First-principles data

| compound | system | theory | remark | WF [eV] |
|---|---|---|---|---|
| AlGa2Sb3Te9 | two-dimensional crystal | LDA | doubtful | 5.16 |
| ZrVSe2Te2 | two-dimensional crystal | HSE06 | doubtful: this k-mesh is coarse for a metal | 5.36 |
| MoSe2 | two-dimensional crystal | PBEsol | - | 5.09 |
| ordered MoS0.25Te1.75 | two-dimensional crystal | r²SCAN | doubtful | 4.61 |
| WReS3Se | two-dimensional crystal | LDA | doubtful | 4.68 |
| NbPtS4 | two-dimensional crystal, biaxial strain ε∥ = +2.4% | PBE | - | 5.48 |
| TiSTe | two-dimensional crystal, +3% uniaxial strain along the shortest lattice vector, other dimensions fixed | r2SCAN+SOC | doubtful | 5.00 |
| TiTe2 | sheet | PBE | doubtful | 4.88 |
| ordered NbS1.5Se0.5 | two-dimensional crystal, biaxial strain ε∥ = +2.4% | PBEsol | doubtful | 6.05 |
| Zr2HfSnTe8 | two-dimensional crystal, biaxial strain ε∥ = -0.8% | LDA | - | 5.36 |
| KGaSSe | sheet | HSE06 | doubtful | 7.60 |
| VMo3SeTe7 | two-dimensional crystal | rev-vdW-DF2 | doubtful | 4.53 |
| ReTe2 | two-dimensional crystal | PBEsol | - | 3.80 |
| CuTeMoO6 | two-dimensional crystal | PBEsol | - | 7.12 |
| NbTe2 | two-dimensional crystal | PBEsol+SOC | - | 5.05 |
| VSnS2Se2 | two-dimensional crystal | WC | - | 5.72 |
| Ta2PdS6 | two-dimensional crystal | PBEsol | - | 5.52 |
| Hf2TiSe6 | sheet, +2% uniaxial strain along a shortest lattice vector, other dimensions held | PBEsol | - | 5.31 |
| NbSnS2Se2 | sheet, on the lattice of VSnS2Se2 | PBE | doubtful | 5.29 |
| ordered YCI0.5Br0.5 | two-dimensional crystal | SCAN | doubtful | 4.55 |
| PtSeTe | sheet | PBE+D3(BJ) | doubtful | 4.94 |
| HfTiMoS6 | two-dimensional crystal, with the lattice vectors of HfSnMoS6 | HSE06 | doubtful: this k-mesh is coarse for a metal | 6.53 |
| MoReS4 | sheet, +1.5% biaxial strain in its plane | PBE | - | 4.40 |
| ordered Hf0.5Ti0.5STe0.25Se0.75 | two-dimensional crystal, uniaxial strain εxx = +1.5%, x ∥ shortest lattice vector | PBEsol | doubtful | 5.37 |